Relaxed structures from a DFT study of interstitial Ru in Al7BN8 (Cm)

They can include metastable forms and reference structures, such as a clean host or a free molecule. Learned potentials proposed many of the starting structures, and made any amorphous part.

A periodic cell (Al105B15N120Ru, charge +5, atomic moments summing to 2.6 μB), relaxed in r2SCAN:
241
Lattice="9.7746 -9.1373 5.2844 -9.7746 -9.1373 -5.2844 4.8652 -9.1373 -10.5552" pbc="T T T"
Al -4.824 -16.657 -13.153
Al 0.124 -19.722 -13.096
N -1.819 -16.812 -13.074
Al 0.069 -13.68 -13.146
Al 0.101 -22.806 -13.031
N -1.842 -19.501 -13.007
N 0.808 -21.273 -12.265
N -4.23 -15.18 -12.287
Al -2.397 -15.182 -12.273
N 0.826 -15.203 -12.288
N 0.672 -18.218 -12.247
B -2.358 -18.111 -12.206
N 2.967 -21.314 -10.684
N 2.966 -15.233 -10.675
N -1.927 -12.19 -10.691
N 3.133 -24.363 -10.552
N -1.89 -18.233 -10.641
Al 0.056 -15.261 -10.563
Al -4.89 -15.222 -10.576
Al -0.054 -12.181 -10.57
Al 0.133 -21.306 -10.499
Al 0.003 -18.253 -10.534
N 3.146 -18.262 -10.533
N -1.792 -15.229 -10.54
Al 4.853 -15.205 -10.543
N 3.02 -12.203 -10.405
Al 2.485 -22.874 -9.662
Al 2.493 -19.756 -9.655
Al 2.478 -16.798 -9.652
Al 2.288 -13.798 -9.715
N -4.284 -13.723 -9.661
Al -2.415 -13.735 -9.662
N 5.594 -10.723 -9.66
Al 2.395 -10.537 -9.747
N 5.499 -25.954 -9.638
N 5.491 -22.825 -9.649
N 0.612 -19.756 -9.634
N 5.49 -19.817 -9.645
N 0.608 -16.753 -9.625
N -4.292 -16.711 -9.627
Al -2.414 -16.699 -9.62
N 5.508 -16.687 -9.628
N 0.485 -13.699 -9.632
N 5.429 -13.659 -9.575
N 0.579 -10.692 -9.616
Ru 4.107 -12.261 -8.76
N 3.341 -10.512 -8.072
Al 4.942 -22.833 -7.878
Al 0.059 -19.808 -7.864
Al 4.94 -19.804 -7.875
Al 4.935 -16.824 -7.875
Al 0.053 -16.748 -7.857
Al -0.022 -13.765 -7.853
Al -4.797 -13.687 -7.898
N -6.728 -10.817 -7.922
Al -4.797 -10.67 -7.905
N 3.025 -22.965 -7.828
N 7.931 -22.7 -7.806
N 7.939 -19.96 -7.813
N 3.026 -19.663 -7.815
N 3.042 -16.877 -7.824
Al 9.868 -16.771 -7.834
N -1.86 -16.613 -7.784
Al 6.089 -13.871 -7.84
N -1.899 -13.837 -7.794
N 2.855 -13.505 -7.791
N 7.942 -13.544 -7.837
Al 0.046 -10.663 -7.837
N -1.85 -10.561 -7.789
Al 5.31 -10.398 -7.831
N 3.047 -7.447 -7.825
N 7.938 -16.703 -7.72
B -7.337 -12.181 -7.571
N 5.551 -12.169 -7.105
N 0.646 -21.328 -7.024
Al 2.482 -21.322 -7.031
N 5.708 -21.319 -7.038
B 7.334 -21.336 -7.022
N 10.457 -21.321 -6.962
Al 7.372 -18.396 -6.962
N 0.817 -18.273 -7.029
B 2.44 -18.297 -7.016
N 5.541 -18.308 -7.003
N 10.598 -18.295 -7
Al 2.485 -15.308 -6.975
N -4.081 -15.23 -7.048
B -2.457 -15.238 -7.015
N 0.648 -15.23 -6.987
N 10.406 -15.233 -6.986
N -4.251 -12.175 -7.009
Al -2.412 -12.189 -6.98
N 0.711 -9.178 -7.006
N -4.066 -9.148 -7.029
B -2.425 -9.143 -6.984
Al 2.55 -9.071 -7.016
N 5.825 -15.416 -6.919
N 0.753 -12.24 -6.948
Al 7.501 -11.978 -6.937
N 5.791 -8.953 -6.93
B 7.303 -15.754 -6.704
B 2.194 -12.537 -6.731
N 12.771 -18.246 -5.46
N 2.98 -18.262 -5.441
N 7.881 -15.352 -5.357
N -1.971 -15.223 -5.388
N 2.917 -12.252 -5.435
N -1.899 -9.14 -5.402
N 2.986 -6.115 -5.442
N 3.132 -21.325 -5.313
Al 5.01 -21.324 -5.292
Al 0.109 -18.274 -5.282
Al 4.877 -18.291 -5.29
Al 9.86 -18.277 -5.257
Al 9.789 -15.269 -5.254
Al -0.05 -15.239 -5.269
N 3.124 -15.237 -5.269
Al 4.847 -12.216 -5.329
Al -4.839 -12.075 -5.303
Al -9.754 -9.163 -5.31
N 3.137 -9.167 -5.286
N -6.605 -9.099 -5.294
Al -4.719 -9.086 -5.275
Al 0.005 -9.139 -5.284
Al 0.123 -6.103 -5.287
N 8.001 -18.313 -5.237
Al 4.985 -15.263 -5.217
N -1.839 -12.191 -5.23
Al 0.023 -12.194 -5.18
N 8.013 -12.175 -5.226
N -6.737 -12.114 -5.176
Al 5.006 -9.111 -5.221
Al 2.48 -19.815 -4.489
Al 2.489 -4.565 -4.486
N 0.608 -19.824 -4.402
N 5.499 -19.785 -4.38
Al 7.367 -19.803 -4.356
Al -2.392 -16.811 -4.364
N 10.403 -16.762 -4.352
N 0.597 -16.732 -4.369
Al 2.477 -16.742 -4.377
Al 12.279 -16.702 -4.376
N -4.438 -13.679 -4.352
N 5.493 -13.688 -4.407
Al 7.376 -13.697 -4.368
N 10.365 -13.747 -4.371
N 5.472 -10.714 -4.412
N 0.582 -10.646 -4.357
Al 2.455 -10.63 -4.373
Al 2.495 -7.651 -4.389
Al -7.251 -7.611 -4.377
N -4.25 -7.561 -4.365
Al -2.371 -7.566 -4.372
N 0.616 -7.641 -4.367
N 0.616 -4.556 -4.399
Al 7.364 -16.872 -4.277
N 5.489 -16.806 -4.342
Al 2.446 -13.8 -4.313
Al -2.457 -13.683 -4.348
N 0.571 -13.747 -4.346
Al -2.388 -10.661 -4.345
Al 7.37 -10.674 -4.34
N -4.279 -10.629 -4.334
Al -7.07 -10.519 -4.278
Al 0.079 -16.771 -2.585
Al 9.864 -16.786 -2.574
Al 4.943 -16.746 -2.572
Al 0.042 -13.703 -2.562
Al 4.963 -13.719 -2.595
Al 9.835 -13.708 -2.586
Al 0.071 -10.664 -2.563
Al 4.944 -10.662 -2.601
Al -4.775 -7.586 -2.589
Al 0.092 -7.589 -2.581
Al 4.936 -7.635 -2.584
Al 0.067 -4.609 -2.635
N 3.049 -4.413 -2.621
N -1.846 -16.885 -2.534
N 7.944 -16.912 -2.482
N 3.032 -16.643 -2.54
N 3.041 -13.842 -2.525
N -1.893 -13.575 -2.526
N 7.917 -13.598 -2.54
N -1.849 -10.769 -2.511
N 7.914 -10.782 -2.521
N 3.027 -10.539 -2.547
N 3.027 -7.728 -2.538
N -1.827 -7.458 -2.522
N -1.826 -4.681 -2.514
N 0.937 -3.055 -1.928
N 10.595 -15.243 -1.754
N 5.704 -12.187 -1.759
N 0.677 -18.302 -1.73
Al 2.509 -18.287 -1.734
Al -2.38 -15.237 -1.709
N 0.82 -15.241 -1.742
B 2.451 -15.233 -1.717
N 5.546 -15.233 -1.732
Al 7.387 -15.235 -1.701
B 12.226 -15.22 -1.748
B -2.419 -12.154 -1.698
N 0.649 -12.189 -1.725
Al 2.493 -12.187 -1.712
B 7.33 -12.186 -1.731
Al -2.355 -9.105 -1.697
N 0.827 -9.124 -1.74
B 2.445 -9.132 -1.728
N 5.53 -9.147 -1.73
Al 7.371 -9.141 -1.701
B -2.426 -6.095 -1.744
N 0.673 -6.059 -1.693
Al 2.506 -6.083 -1.723
Al -2.347 -3.049 -1.709
N 2.988 -15.221 -0.136
N 7.864 -12.189 -0.139
N 2.981 -9.137 -0.123
Al 1.181 -3.108 -0.123
Al 0.147 -15.239 0.016
Al 4.893 -15.21 -0.009
N 8.029 -15.221 0.02
Al 0.007 -12.184 -0.003
N 3.144 -12.183 0.002
Al 5.019 -12.187 0.006
Al 9.758 -12.192 -0.029
Al 4.88 -9.168 -0.007
Al 0.154 -9.126 0.019
N 8.015 -9.146 0.021
Al 5.095 -6.174 -0.02
N 3.19 -6.124 0
Al 2.507 -13.664 0.901
N 5.51 -13.723 0.919
Al 7.383 -13.73 0.898
Al 2.505 -10.705 0.9
N 5.511 -10.649 0.918
Al 7.385 -10.647 0.896
N 5.498 -7.676 0.939
Al 2.515 -7.597 0.916
Al 3.247 -4.585 0.919
Al 9.842 -10.632 2.65
Al 4.988 -10.688 2.693
N 7.948 -10.552 2.765
B 7.361 -9.124 3.538

A periodic cell (Al42B6N48Ru, charge +2), relaxed in r2SCAN with forces of up to 0.34 eV/Å left:
97
Lattice="9.7657 0 0.0055 4.8829 -9.1373 0.0027 -0.0177 0 -10.5579" pbc="T T T"
N 12.837 -6.111 -10.544
Al 4.902 -6.011 -10.477
Al 9.872 -3.054 -10.549
N 7.995 -3.017 -10.525
N 5.547 -7.61 -9.688
N 10.299 -7.586 -9.656
Al 2.46 -4.61 -9.653
Al 2.47 -1.545 -9.673
N 5.469 -1.534 -9.661
N 10.368 -1.501 -9.656
Al 12.206 -7.594 -9.648
N 10.354 -4.594 -9.65
N 5.463 -4.508 -9.61
Al 7.332 -4.453 -9.566
Al 7.354 -1.537 -9.636
Al 7.439 -7.769 -9.393
Al 4.942 -7.607 -7.863
Al 9.834 -4.568 -7.864
Al 9.828 -1.552 -7.871
Al 4.954 -1.522 -7.876
N 3.034 -1.416 -7.85
Al 9.88 -7.631 -7.835
N 12.803 -7.516 -7.838
N 3.024 -4.723 -7.824
Al 4.932 -4.577 -7.84
N 7.921 -4.448 -7.773
N 7.917 -1.666 -7.809
N 7.971 -7.754 -7.686
N 0.828 -0.008 -7.056
N 5.545 -6.102 -7.013
N 10.592 -6.093 -7.021
B 12.215 -6.085 -7.007
Al 2.493 -3.073 -7.023
N 5.707 -3.05 -7.03
B 7.334 -3.052 -6.993
N 10.424 -3.055 -7.013
B 2.464 -0.064 -6.983
N 5.557 -0.022 -7.018
Al 7.391 -0.023 -7
Al 7.383 -6.081 -6.942
N 2.98 -0.083 -5.467
N 12.752 -6.116 -5.431
N 7.86 -3.063 -5.403
Al 4.879 -6.103 -5.299
Al 9.89 -6.116 -5.262
N 3.144 -3.107 -5.314
Al 5.015 -3.063 -5.288
Al 9.757 -3.069 -5.302
Al 0.139 -0.025 -5.294
Al 4.887 -0.03 -5.31
N 8.039 -0.018 -5.282
N 8.01 -6.124 -5.214
Al 7.391 -7.687 -4.424
N 10.406 -7.67 -4.408
Al 12.266 -7.667 -4.416
N 5.508 -7.604 -4.386
Al 2.48 -4.579 -4.412
N 5.487 -4.606 -4.369
Al 7.361 -4.609 -4.379
N 10.366 -4.562 -4.373
Al 2.504 -1.632 -4.445
N 10.394 -1.57 -4.385
N 5.511 -1.519 -4.389
Al 7.389 -1.5 -4.399
N 8.045 -8.018 -2.726
Al 4.906 -7.663 -2.667
Al 9.869 -7.706 -2.64
Al 9.853 -4.606 -2.599
Al 4.888 -4.498 -2.632
N 3.096 -1.934 -2.623
Al 5.007 -1.574 -2.628
Al 9.852 -1.557 -2.624
N 12.808 -7.764 -2.538
N 7.918 -4.602 -2.519
N 3.002 -4.535 -2.547
N 7.957 -1.374 -2.538
Al 2.598 -0.418 -1.867
N 10.379 -6.156 -1.76
B 2.463 -3.17 -1.78
N 10.586 -3.078 -1.753
N 5.755 -0.048 -1.759
Al 12.229 -6.148 -1.722
N 5.7 -5.912 -1.68
N 5.557 -3.054 -1.72
Al 7.387 -2.95 -1.689
N 0.722 -0.029 -1.744
B 7.359 -0.022 -1.744
B 7.237 -5.523 -1.551
Ru 6.836 -7.534 -1.023
N 7.868 -5.899 -0.159
N 2.981 -3.081 -0.151
N 12.751 -9.129 -0.125
N 3.115 -0.01 -0.061
Al 9.774 -6.069 -0.033
Al 4.875 -3.035 -0.011
Al 5.04 -0.004 -0.027
Al 9.738 -0.034 -0.001

A periodic cell (Al105B15N120Ru, charge -2), relaxed in r2SCAN with forces of up to 0.11 eV/Å left:
241
Lattice="9.7746 -9.1373 5.2844 -9.7746 -9.1373 -5.2844 4.8652 -9.1373 -10.5552" pbc="T T T"
Al -4.819 -16.743 -13.151
Al 0.038 -22.836 -13.08
Al 0.067 -19.78 -13.143
N -1.849 -19.699 -13.125
N -1.851 -16.88 -13.137
Al 0.07 -16.755 -13.142
Al 0.069 -13.697 -13.141
N 0.81 -21.304 -12.269
B -2.428 -18.301 -12.318
N 0.655 -18.272 -12.285
N -4.225 -15.227 -12.297
Al -2.375 -15.227 -12.328
N 0.853 -15.228 -12.318
N -1.934 -12.139 -10.879
N -1.921 -18.304 -10.826
N 2.965 -21.303 -10.652
N 3.056 -15.231 -10.711
N 3.157 -18.287 -10.552
Al -0.019 -18.235 -10.554
Al -4.902 -15.226 -10.581
N -1.7 -15.221 -10.634
N 3.117 -24.368 -10.515
Al 0.115 -21.3 -10.518
Al 0.176 -15.224 -10.535
Al -0.039 -12.231 -10.532
N 3.166 -12.165 -10.548
Al -2.428 -16.777 -9.788
Al -2.458 -13.636 -9.829
N 5.483 -22.818 -9.654
N 5.501 -19.822 -9.65
N 0.735 -16.772 -9.71
Al 2.565 -16.77 -9.671
N -4.317 -16.733 -9.663
N -4.343 -13.704 -9.688
N 0.762 -13.689 -9.719
Al 2.58 -13.685 -9.672
N 5.486 -25.915 -9.649
Al 2.485 -22.868 -9.634
N 0.589 -19.749 -9.633
Al 2.474 -19.739 -9.638
N 5.487 -16.74 -9.625
N 5.488 -13.717 -9.624
N 0.585 -10.71 -9.628
Al 2.469 -10.719 -9.632
N 5.509 -10.632 -9.641
N -1.549 -12.969 -8.352
N -1.616 -17.274 -8.216
Ru -1.838 -15.103 -8.067
Al 4.954 -22.85 -7.871
N 7.922 -22.719 -7.867
N 7.921 -19.886 -7.859
Al 0.054 -19.774 -7.852
Al 4.95 -19.777 -7.877
Al 9.837 -19.816 -7.853
Al 0.141 -16.739 -7.937
Al -4.749 -13.712 -7.853
Al 0.151 -13.702 -7.948
Al -4.798 -10.67 -7.865
Al 4.956 -10.675 -7.868
N 3.036 -22.965 -7.798
N 3.045 -19.669 -7.808
N 3.072 -16.875 -7.802
Al 4.966 -16.768 -7.843
Al 9.81 -16.76 -7.79
N 7.905 -16.629 -7.765
N 7.908 -13.828 -7.768
Al 4.968 -13.689 -7.841
N 3.075 -13.585 -7.798
N -6.721 -10.785 -7.812
N 3.053 -10.787 -7.803
Al 0.034 -10.699 -7.85
N -1.871 -10.367 -7.751
N 3.037 -7.493 -7.797
N 5.681 -21.307 -7.056
B 7.342 -21.279 -7.055
N 0.656 -21.31 -7.005
Al 2.493 -21.308 -6.993
N 10.423 -21.322 -6.989
N 0.878 -18.274 -7.006
B 2.462 -18.274 -6.988
N 5.546 -18.283 -6.985
Al 7.382 -18.291 -6.964
N 10.582 -18.291 -6.98
Al 2.543 -15.231 -6.967
N 5.712 -15.229 -7.002
B 7.33 -15.231 -6.973
N 10.415 -15.229 -6.969
B -7.296 -12.193 -7.014
N -4.203 -12.181 -6.993
N 0.891 -12.185 -6.998
B 2.467 -12.18 -6.982
N 5.55 -12.173 -6.983
Al 7.385 -12.17 -6.97
Al -2.359 -12.067 -7.029
N 0.656 -9.155 -7.004
Al 2.493 -9.15 -6.989
N -4.078 -9.115 -7.02
B -2.416 -9.102 -7.023
N 5.694 -9.143 -7.04
N 0.74 -15.239 -6.935
N -4.249 -15.238 -6.803
B -2.69 -15.161 -6.419
N 3.002 -18.265 -5.384
N 12.741 -18.293 -5.364
N 7.867 -15.23 -5.384
N -6.781 -12.187 -5.411
N 3.007 -12.187 -5.379
N -1.895 -9.113 -5.381
N 2.977 -6.091 -5.409
N 3.113 -21.296 -5.268
Al 4.983 -21.291 -5.289
Al 0.127 -18.253 -5.274
Al 4.899 -18.279 -5.262
Al -0.063 -15.224 -5.293
Al -4.883 -12.18 -5.285
N -1.756 -12.192 -5.266
Al 0.132 -12.202 -5.275
Al 4.898 -12.176 -5.263
N 3.125 -9.15 -5.264
N -6.623 -9.138 -5.278
Al -4.744 -9.129 -5.267
Al 0.003 -9.136 -5.283
Al 4.997 -9.146 -5.275
Al 0.145 -6.089 -5.256
N 8.015 -18.294 -5.237
Al 9.886 -18.299 -5.228
N 3.174 -15.227 -5.235
Al 5.034 -15.228 -5.24
Al 9.762 -15.231 -5.249
N 8.019 -12.173 -5.245
N -2.005 -15.234 -5.047
N 0.609 -19.808 -4.363
Al 2.492 -19.813 -4.368
N 5.518 -19.784 -4.357
Al 7.389 -16.794 -4.35
N 0.598 -16.716 -4.352
Al 2.484 -16.709 -4.376
N 0.602 -13.738 -4.353
Al 2.488 -13.744 -4.375
N 5.516 -13.675 -4.351
Al 7.389 -13.669 -4.354
N -4.257 -10.68 -4.367
Al -2.374 -10.675 -4.378
N 5.517 -10.67 -4.357
Al 7.403 -10.654 -4.357
Al -7.257 -10.629 -4.392
N 0.613 -10.645 -4.364
Al 2.496 -10.637 -4.369
Al -7.27 -7.648 -4.399
N -4.258 -7.582 -4.368
Al -2.376 -7.574 -4.364
N 0.637 -7.64 -4.365
Al 2.52 -7.649 -4.367
N 0.639 -4.539 -4.363
Al 2.527 -4.528 -4.365
Al 7.412 -19.828 -4.338
N 5.514 -16.779 -4.35
N 10.379 -16.736 -4.346
Al 12.258 -16.73 -4.348
N -4.318 -13.652 -4.297
N 10.379 -13.723 -4.347
Al -2.435 -13.602 -4.253
Al -2.442 -16.856 -4.249
Al 0.074 -16.772 -2.576
Al 9.842 -16.769 -2.564
Al 4.954 -16.733 -2.58
Al 0.076 -13.687 -2.577
Al 4.956 -13.716 -2.581
Al 9.844 -13.693 -2.566
Al 0.079 -10.666 -2.587
Al 4.971 -10.645 -2.581
Al 0.099 -7.598 -2.588
Al 5 -7.617 -2.557
Al 0.1 -4.579 -2.586
N 7.934 -16.83 -2.516
N 3.034 -16.622 -2.529
N 3.036 -13.832 -2.53
N 7.933 -13.605 -2.517
N -1.846 -13.545 -2.451
N 7.916 -10.91 -2.491
N -1.837 -10.782 -2.523
N 3.051 -10.531 -2.529
N 3.064 -7.74 -2.519
N -1.814 -7.489 -2.532
N -1.814 -4.687 -2.53
N 3.072 -4.439 -2.519
N -1.848 -16.913 -2.449
N 0.668 -18.282 -1.713
Al 2.512 -18.277 -1.715
Al -2.384 -15.23 -1.683
N 0.816 -15.229 -1.739
B 2.457 -15.23 -1.73
N 5.546 -15.224 -1.714
Al 7.391 -15.221 -1.696
N 10.601 -15.23 -1.733
B 12.226 -15.23 -1.709
B -2.418 -12.175 -1.686
N 0.667 -12.175 -1.717
Al 2.51 -12.178 -1.72
N 5.705 -12.193 -1.74
B 7.361 -12.203 -1.743
Al 7.411 -9.242 -1.735
Al -2.372 -9.128 -1.71
N 0.842 -9.133 -1.746
B 2.473 -9.123 -1.729
N 5.566 -9.141 -1.702
B -2.389 -6.09 -1.731
N 0.704 -6.089 -1.729
Al 2.547 -6.086 -1.692
Al -2.378 -3.052 -1.7
N 0.847 -3.046 -1.744
N 2.987 -15.229 -0.143
N 7.882 -12.194 -0.109
N 2.99 -9.129 -0.131
Al 0.129 -15.23 0.017
Al 4.891 -15.226 0.001
N 8.039 -15.223 0.029
Al 0.001 -12.175 -0.002
N 3.151 -12.18 0
Al 5.03 -12.186 0.016
Al 9.782 -12.181 0.003
Al 0.153 -9.142 0.009
Al 4.887 -9.142 0.006
N 8.013 -9.125 0.024
Al 0.062 -6.091 -0.008
Al 0.16 -3.036 0.013
Al 0.002 -0.009 0.002
N 3.057 -6.091 0.087
Al 4.894 -6.094 0.187
Al 2.502 -13.672 0.879
N 5.518 -13.731 0.915
Al 7.4 -13.736 0.919
Al 2.511 -10.686 0.883
N 5.517 -10.64 0.921
Al 7.399 -10.641 0.913
Al 2.487 -7.604 0.945
Al 2.489 -4.576 0.944
N 5.45 -7.671 0.993
Al 9.852 -10.653 2.701
N 7.937 -10.538 2.765
B 7.354 -9.147 3.603

A periodic cell (Al42B6N48Ru, charge +5, atomic moments summing to 2.6 μB), relaxed in r2SCAN with forces of up to 0.23 eV/Å left:
97
Lattice="9.7657 0 0.0055 4.8829 -9.1373 0.0027 -0.0177 0 -10.5579" pbc="T T T"
Al 9.702 -6.057 -10.548
Al 9.702 -0.048 -10.548
N 7.924 -3.051 -10.409
Al 2.745 -4.622 -9.751
Al 2.755 -1.497 -9.761
N 5.322 -4.569 -9.665
Al 7.17 -4.632 -9.724
N 5.316 -1.539 -9.67
Al 7.161 -1.471 -9.74
N 5.456 -7.698 -9.613
Al 7.333 -7.648 -9.624
Al 12.215 -7.597 -9.624
N 10.337 -7.546 -9.609
N 10.402 -4.528 -9.606
N 10.404 -1.575 -9.604
Ru 8.985 -3.039 -8.677
Al 4.924 -7.56 -7.852
N 2.969 -4.581 -7.922
Al 4.873 -4.588 -7.856
N 7.785 -1.723 -7.873
N 2.98 -1.568 -7.941
Al 4.876 -1.531 -7.857
Al 9.809 -7.687 -7.846
Al 10.826 -4.774 -7.813
N 7.777 -4.363 -7.844
Al 1.096 -1.331 -7.818
N 7.91 -7.666 -7.73
N 12.793 -7.576 -7.732
N 10.441 -3.049 -7.088
N 5.525 -6.049 -7.006
Al 7.37 -6.012 -6.957
Al 2.662 -3.067 -6.963
N 5.597 -3.058 -6.998
N 5.521 -0.064 -7.007
Al 7.365 -0.09 -6.96
N 5.793 -8.938 -6.901
N 10.67 -6.305 -6.9
B 7.147 -3.086 -6.865
B 7.284 -8.643 -6.716
B 12.175 -6.572 -6.735
N 7.877 -9.04 -5.379
N 12.761 -6.202 -5.384
N 7.801 -3.057 -5.441
Al 9.782 -9.131 -5.257
Al 4.899 -6.113 -5.259
Al 9.714 -3.054 -5.326
N 7.988 -0.044 -5.252
Al 4.959 -9.119 -5.212
N 7.988 -6.066 -5.248
Al 9.843 -6.128 -5.21
N 3.113 -3.054 -5.246
Al 4.98 -3.053 -5.199
Al 2.47 -4.586 -4.409
N 5.48 -4.605 -4.358
N 10.36 -4.55 -4.43
N 10.358 -1.558 -4.429
Al 2.468 -1.523 -4.409
N 5.479 -1.501 -4.359
Al 12.238 -7.717 -4.298
N 5.487 -7.596 -4.324
N 10.369 -7.649 -4.321
Al 7.357 -7.525 -4.291
Al 7.346 -4.598 -4.338
Al 7.345 -1.512 -4.343
Al 4.94 -7.653 -2.56
Al 9.824 -7.591 -2.556
Al 4.97 -4.581 -2.586
Al 9.813 -4.605 -2.64
N 3.046 -4.456 -2.59
N 3.046 -1.652 -2.59
Al 4.97 -1.527 -2.586
Al 9.813 -1.503 -2.64
N 12.791 -7.781 -2.492
N 7.91 -7.464 -2.488
N 7.914 -4.694 -2.506
N 7.915 -1.414 -2.508
B 2.488 -3.058 -2.024
N 10.633 -3.054 -1.944
Al 7.36 -9.135 -1.734
N 10.582 -9.128 -1.735
B 12.194 -9.119 -1.737
N 5.7 -6.114 -1.737
B 7.312 -6.126 -1.736
N 10.408 -6.062 -1.694
Al 12.243 -6.112 -1.733
N 5.568 -3.054 -1.726
Al 7.419 -3.054 -1.7
N 0.641 -0.044 -1.699
N 2.91 -3.061 -0.225
Al 10.668 -3.053 -0.169
N 7.826 -6.099 -0.091
Al 4.854 -3.058 -0.077
N 7.826 -0.005 -0.099
N 8.012 -9.082 -0.011
Al 9.874 -9.059 -0.015
Al 4.991 -6.184 -0.017
N 12.895 -6.165 -0.011

A periodic cell (Al42B6N48Ru, charge +5, net moment 3 μB), relaxed in HSE06 with forces of up to 0.23 eV/Å left:
97
Lattice="9.7657 0 0.0055 4.8829 -9.1373 0.0027 -0.0177 0 -10.5579" pbc="T T T"
N 7.992 -9.102 -10.543
Al 9.852 -9.055 -10.539
Al 9.668 -6.041 -10.532
N 2.959 -2.975 -10.47
N 7.825 -3.069 -10.372
Al 3.119 -4.585 -9.657
Al 7.063 -4.647 -9.689
Al 7.239 -1.386 -9.729
N 5.453 -7.714 -9.601
Al 7.342 -7.652 -9.618
Al 12.219 -7.563 -9.628
N 10.349 -7.524 -9.613
N 5.209 -4.566 -9.621
N 10.254 -4.508 -9.57
N 10.414 -1.607 -9.642
N 5.413 -1.484 -9.588
Al 2.626 -1.393 -9.55
Ru 8.932 -3.128 -8.768
N 8.185 -1.417 -8.052
N 2.987 -4.414 -7.852
N 7.941 -7.703 -7.777
Al 9.829 -7.669 -7.848
Al 4.952 -7.553 -7.824
Al 10.9 -4.741 -7.837
N 7.698 -4.344 -7.79
Al 4.945 -1.487 -7.796
Al 10.155 -1.262 -7.816
N 12.808 -7.507 -7.721
Al 4.866 -4.553 -7.746
N 3.012 -1.24 -7.721
N 10.377 -3.037 -7.121
N 5.535 -6.043 -6.975
Al 2.547 -2.853 -6.957
N 5.593 -0.024 -6.974
Al 7.426 -0.049 -6.964
N 5.788 -8.969 -6.912
B 7.397 -9.006 -6.909
N 10.694 -6.274 -6.899
Al 7.381 -6.124 -6.947
N 5.644 -3.05 -6.928
B 12.167 -6.583 -6.703
B 7.082 -3.369 -6.719
N 7.896 -9.099 -5.379
N 12.762 -6.215 -5.37
N 7.79 -3.119 -5.424
Al 9.71 -3.086 -5.335
N 3.08 -3.048 -5.255
Al 4.991 -9.121 -5.209
Al 4.901 -6.131 -5.233
N 7.99 -6.093 -5.236
Al 9.845 -6.136 -5.209
Al 4.939 -3.045 -5.155
N 8.008 -0.057 -5.239
Al 4.905 -0.002 -5.241
Al 2.457 -4.597 -4.452
N 10.35 -4.563 -4.412
N 10.34 -1.583 -4.42
Al 2.46 -1.514 -4.422
N 10.37 -7.651 -4.306
Al 12.239 -7.732 -4.284
N 5.501 -7.607 -4.314
Al 7.376 -7.588 -4.321
Al 7.331 -4.652 -4.298
N 5.46 -4.608 -4.334
N 5.492 -1.509 -4.335
Al 7.351 -1.529 -4.34
Al 4.94 -7.652 -2.561
Al 4.953 -4.563 -2.559
Al 9.804 -4.61 -2.621
N 3.025 -4.421 -2.604
N 3.034 -1.685 -2.6
Al 4.974 -1.524 -2.572
Al 9.805 -1.508 -2.624
N 12.784 -7.759 -2.483
Al 9.815 -7.591 -2.54
N 7.9 -7.476 -2.479
N 7.9 -4.704 -2.475
N 7.909 -1.425 -2.493
B 2.415 -3.05 -2.258
N 10.676 -3.061 -1.935
N 10.574 -9.127 -1.712
B 12.2 -9.098 -1.711
N 5.69 -6.107 -1.736
B 7.305 -6.127 -1.719
N 10.393 -6.059 -1.672
Al 12.223 -6.09 -1.713
Al 7.391 -3.055 -1.687
N 5.542 -3.044 -1.681
N 0.647 -0.043 -1.712
Al 2.478 -0.015 -1.712
N 12.724 -9.095 -0.158
N 7.774 -6.087 -0.088
Al 10.883 -3.104 -0.132
Al 4.999 -6.224 -0.027
N 12.899 -6.126 0.001
Al 4.854 -2.937 -0.016
Al 9.733 -0.062 -0.009
